Calculated properties

Q: What does PET-OMAD-S (machine-learned potential) give for Rh9 Ti1 Zr2 in P-3m1, #164?
A: The shear modulus (Hill average) is 111.3 GPa, the Young's modulus (Hill average) is 285.5 GPa, the elastic constant C11 is 391.1 GPa, the elastic constant C12 is 144.9 GPa, the elastic constant C13 is 122.1 GPa and the elastic constant C33 is 411.1 GPa.

Q: What does DFT (PBEsol) give for BaPb2SrO4 in P4/mmm?
A: The shear modulus (Hill average) is 43.67 GPa, the Young's modulus (Hill average) is 113.2 GPa, the Poisson's ratio (Hill average) is 0.296, the longitudinal speed of sound in a polycrystal is 4.312 km/s, the transverse speed of sound in a polycrystal is 2.323 km/s and the elastic Debye temperature is 294.4 K.

Task: estimate the PBEsol+D3(BJ) result for Li1 P3 Si2 in Imm2, #44.
Answer: shear modulus (Hill average) 29.39 GPa, Young's modulus (Hill average) 77.65 GPa, Poisson's ratio (Hill average) 0.321, longitudinal speed of sound in a polycrystal 6.878 km/s, transverse speed of sound in a polycrystal 3.532 km/s and elastic Debye temperature 446.7 K

Q: What does DFT (PBEsol) give for H1 Sb1 Sr1 in R3m, #160?
A: The shear modulus (Hill average) is 15.41 GPa, the Young's modulus (Hill average) is 39.53 GPa, the elastic constant C11 is 53.86 GPa, the elastic constant C12 is 18.84 GPa, the elastic constant C13 is 20.90 GPa and the elastic constant C33 is 44.35 GPa.

Task: estimate the MACE-MPA-0 (machine-learned potential) result for ordered ScSe0.5S0.5 in P63/mmc, #194.
Answer: shear modulus (Hill average) 48.98 GPa, Young's modulus (Hill average) 122.6 GPa, elastic constant C11 136.1 GPa, elastic constant C12 47.97 GPa, elastic constant C13 57.82 GPa and elastic constant C33 142.7 GPa

Task: estimate the DFT (PBEsol) result for Au1 Li5 O2 Te1 in P4/mmm, #123.
Answer: shear modulus (Hill average) 18.06 GPa, Young's modulus (Hill average) 48.08 GPa, elastic constant C11 80.86 GPa, elastic constant C12 17.92 GPa and elastic constant C13 37.27 GPa

Q: What does PET-OMAD-S (machine-learned potential) give for ordered ZnSe0.5Te0.5 in I-42d, #122?
A: The shear modulus (Hill average) is 24.60 GPa, the Young's modulus (Hill average) is 64.20 GPa, the energy relative to the P3m1 structure is -17.56 meV/atom, the Poisson's ratio (Hill average) is 0.305, the longitudinal speed of sound in a polycrystal is 3.961 km/s and the transverse speed of sound in a polycrystal is 2.098 km/s.

Task: estimate the rVV10 result for sodium metaborate in C2/c, #15.
Answer: shear modulus (Hill average) 27.26 GPa, Young's modulus (Hill average) 68.93 GPa, Poisson's ratio (Hill average) 0.265, longitudinal speed of sound in a polycrystal 5.794 km/s and transverse speed of sound in a polycrystal 3.279 km/s

Q: What does DFT (PBEsol) give for Ca2 Pt1 Se1 in P4/mmm, #123?
A: The shear modulus (Hill average) is 28.24 GPa, the Young's modulus (Hill average) is 72.36 GPa, the elastic constant C11 is 90.63 GPa, the elastic constant C12 is 54.80 GPa and the elastic constant C13 is 20.56 GPa.

Q: What does MACE-MPA-0 (machine-learned potential) give for Cs2RbIrCl6 in Fm-3m?
A: The shear modulus (Hill average) is 7.31 GPa, the Young's modulus (Hill average) is 18.96 GPa, the elastic constant C11 is 37.82 GPa, the elastic constant C12 is 4.40 GPa, the elastic constant C44 is 3.88 GPa and the Poisson's ratio (Hill average) is 0.297.

Q: What does SevenNet-0 (machine-learned potential) give for B6 N5 P1 in Pmm2, #25?
A: The shear modulus (Hill average) is 168.6 GPa, the Young's modulus (Hill average) is 412.2 GPa, the Poisson's ratio (Hill average) is 0.223, the Vickers hardness (empirical estimate) is 25.45 GPa, the longitudinal speed of sound in a polycrystal is 11.82 km/s and the transverse speed of sound in a polycrystal is 7.058 km/s.

Task: estimate the DFT (PBEsol) result for Bi2 Ca1 O6 in P-31m, #162.
Answer: shear modulus (Hill average) 40.38 GPa, Young's modulus (Hill average) 104.9 GPa, elastic constant C11 188.0 GPa, elastic constant C12 98.48 GPa and elastic constant C13 52.62 GPa

Task: estimate the MACE-MPA-0 (machine-learned potential) result for In1 Mg2 Ru1 in P63/mmc, #194.
Answer: shear modulus (Hill average) 26.29 GPa, Young's modulus (Hill average) 70.25 GPa, elastic constant C11 130.7 GPa, elastic constant C12 98.47 GPa, elastic constant C13 21.34 GPa and elastic constant C33 119.8 GPa

Task: estimate the MACE-MPA-0 (machine-learned potential) result for Ca2 O5 Zn3 in R3m, #160.
Answer: shear modulus (Hill average) 19.31 GPa, Young's modulus (Hill average) 54.19 GPa, elastic constant C11 138.9 GPa, elastic constant C12 77.10 GPa, elastic constant C13 62.35 GPa and elastic constant C33 160.8 GPa

Q: What does MACE-MPA-0 (machine-learned potential) give for Br6 In1 K1 Sr2 in R3, #146?
A: The shear modulus (Hill average) is 6.09 GPa, the Young's modulus (Hill average) is 16.40 GPa, the elastic constant C11 is 28.20 GPa, the elastic constant C12 is 16.77 GPa, the elastic constant C13 is 14.22 GPa and the elastic constant C33 is 18.42 GPa.

Q: What does DFT (PBEsol) give for B1 Li2 O4 Sc1 in I-4, #82?
A: The shear modulus (Hill average) is 41.81 GPa, the Young's modulus (Hill average) is 110.2 GPa, the elastic constant C11 is 151.7 GPa, the elastic constant C12 is 56.23 GPa and the elastic constant C13 is 90.21 GPa.

Q: What does PET-OMat-S (machine-learned potential) give for Al6 As3 P1 Sb2 in P3m1, #156?
A: The shear modulus (Hill average) is 33.19 GPa, the Young's modulus (Hill average) is 84.12 GPa, the elastic constant C11 is 107.3 GPa, the elastic constant C12 is 39.52 GPa, the elastic constant C13 is 30.40 GPa and the elastic constant C33 is 127.3 GPa.

Task: estimate the PET-OMat-S (machine-learned potential) result for Si1 Te8 V4 in F-43m, #216.
Answer: shear modulus (Hill average) 23.87 GPa, Young's modulus (Hill average) 58.92 GPa, elastic constant C11 63.42 GPa, elastic constant C12 23.74 GPa, elastic constant C44 27.01 GPa and Poisson's ratio (Hill average) 0.234

Task: estimate the PET-OMAD-S (machine-learned potential) result for Hf2 Mo3 Ta1 in Cmm2, #35.
Answer: shear modulus (Hill average) 37.17 GPa, Young's modulus (Hill average) 103.7 GPa, Poisson's ratio (Hill average) 0.395, longitudinal speed of sound in a polycrystal 4.029 km/s, transverse speed of sound in a polycrystal 1.679 km/s and elastic Debye temperature 218.5 K

Q: What does PET-OMAD-S (machine-learned potential) give for Cu1 Mo2 Rh1 in Pmmm, #47?
A: The shear modulus (Hill average) is 84.11 GPa, the Young's modulus (Hill average) is 225.7 GPa, the Poisson's ratio (Hill average) is 0.342, the longitudinal speed of sound in a polycrystal is 5.699 km/s, the transverse speed of sound in a polycrystal is 2.793 km/s and the elastic Debye temperature is 389.4 K.

Task: estimate the PET-OMAD-S+D3(BJ) (machine-learned potential) result for I4 Li2 Mg1 in Cmmm, #65.
Answer: shear modulus (Hill average) 15.80 GPa, Young's modulus (Hill average) 38.59 GPa, Poisson's ratio (Hill average) 0.221, longitudinal speed of sound in a polycrystal 3.032 km/s, transverse speed of sound in a polycrystal 1.815 km/s and elastic Debye temperature 199.3 K

Q: What does PET-OMat-S (machine-learned potential) give for Hg3 Mg1 Ni1 Rh1 in C2/m, #12?
A: The shear modulus (Hill average) is 37.73 GPa, the Young's modulus (Hill average) is 97.89 GPa, the highest zone-centre vibration of the computed cell is 285.9 cm⁻¹, the energy of mixing from Mg4RhNi and Hg4RhNi in the I422 structure is -43.07 meV/atom, the Poisson's ratio (Hill average) is 0.297 and the longitudinal speed of sound in a polycrystal is 3.525 km/s.

Q: What does PET-MAD-S 1.6 (machine-learned potential) give for AuCu2SiS4 in I-42m?
A: The shear modulus (Hill average) is 23.37 GPa, the Young's modulus (Hill average) is 64.03 GPa, the elastic constant C11 is 103.1 GPa, the elastic constant C12 is 81.77 GPa, the elastic constant C13 is 69.50 GPa and the elastic constant C33 is 96.21 GPa.

Q: What does DFT (PBEsol) give for ordered Sn0.3Ge0.1Si0.6 in R3m, #160?
A: The shear modulus (Hill average) is 37.99 GPa, the Young's modulus (Hill average) is 95.84 GPa, the elastic constant C11 is 115.8 GPa, the elastic constant C12 is 44.15 GPa, the elastic constant C13 is 35.32 GPa and the elastic constant C33 is 142.8 GPa.

Task: estimate the GFN1-xTB (tight binding) result for ordered GaP0.2As0.8 in I-4m2, #119.
Answer: shear modulus (Hill average) 30.75 GPa, Young's modulus (Hill average) 78.50 GPa, elastic constant C11 104.2 GPa, elastic constant C12 27.04 GPa, elastic constant C13 43.97 GPa and elastic constant C33 87.65 GPa

Task: estimate the DFT (PBEsol) result for ordered Na0.6Li0.4I in Imm2, #44.
Answer: shear modulus (Hill average) 5.70 GPa, Young's modulus (Hill average) 15.30 GPa, Poisson's ratio (Hill average) 0.342, longitudinal speed of sound in a polycrystal 2.559 km/s and transverse speed of sound in a polycrystal 1.256 km/s

Q: What does MACE-MPA-0 (machine-learned potential) give for Cu2 La1 Lu1 O2 Te2 in P4mm, #99?
A: The shear modulus (Hill average) is 15.85 GPa, the Young's modulus (Hill average) is 44.21 GPa, the elastic constant C11 is 134.6 GPa, the elastic constant C12 is 37.42 GPa, the elastic constant C13 is 49.83 GPa and the elastic constant C33 is 93.07 GPa.

Task: estimate the MACE-MPA-0 (machine-learned potential) result for K1 Li1 O1 in I4/mmm, #139.
Answer: shear modulus (Hill average) 9.31 GPa, Young's modulus (Hill average) 24.80 GPa, elastic constant C11 35.82 GPa, elastic constant C12 20.78 GPa, elastic constant C13 15.39 GPa and elastic constant C33 46.28 GPa

Task: estimate the DFT (PBEsol) result for Al2 La2 Se3 Te1 in Pm, #6.
Answer: shear modulus (Hill average) 39.63 GPa, Young's modulus (Hill average) 98.14 GPa, Poisson's ratio (Hill average) 0.238, longitudinal speed of sound in a polycrystal 4.442 km/s, transverse speed of sound in a polycrystal 2.604 km/s and elastic Debye temperature 295.0 K

Q: What does DFT (r2SCAN) give for N1 O1 Sb1 in I212121, #24?
A: The shear modulus (Hill average) is 11.32 GPa, the Young's modulus (Hill average) is 29.26 GPa, the Poisson's ratio (Hill average) is 0.293, the longitudinal speed of sound in a polycrystal is 3.024 km/s and the transverse speed of sound in a polycrystal is 1.637 km/s.

Task: estimate the DFT (PBEsol) result for Ba2 Bi1 O5 Sb1 in P21, #4.
Answer: shear modulus (Hill average) 26.58 GPa, Young's modulus (Hill average) 68.61 GPa, highest zone-centre vibration of the computed cell 628.5 cm⁻¹, energy of mixing from Ba2Bi2O5 and Ba2Sb2O5 in the P21/c structure -7.367 meV/atom, Poisson's ratio (Hill average) 0.291 and longitudinal speed of sound in a polycrystal 3.561 km/s

Q: What does MACE-MPA-0 (machine-learned potential) give for Al1 Cu1 Nb1 in P63/mmc, #194?
A: The shear modulus (Hill average) is 62.21 GPa, the Young's modulus (Hill average) is 164.0 GPa, the elastic constant C11 is 248.1 GPa, the elastic constant C12 is 94.70 GPa, the elastic constant C13 is 125.7 GPa and the elastic constant C33 is 175.1 GPa.